With transition-state theory on r²SCAN+rVV10, we obtain for the reaction AcOH → OAc* + H* (by O-H scission, opening one of the surface's Si-N bonds; AcOH = acetic acid) on OH- and NH-terminated β-Si3N4(0001) (6.0 OH/nm², 6.0 NH/nm²) (at a gas pressure of 10 Pa, in a 1.50 nm² simulation cell) (remark: this method missed its lab check on sticking probabilities; a higher saddle may lie on the way; a lower path may exist; the slab has a lower form; with estimated vibrations) a log10 of the first-order pre-exponential factor for reaction of the adsorbed species in s⁻¹ at 250 °C of 11.5 and a log10 of the rate constant from the adsorbed state in s⁻¹ at 250 °C of -5.7.